GaRu$_{2}$As (P2$_{1}$, #4) by DFT (r2SCAN) => shear modulus of elasticity 82 GPa, Young modulus 213 GPa
antiperovskite ZnFe$_{3}$C by OFR2 => average volume per atom 10.4 Å^3/atom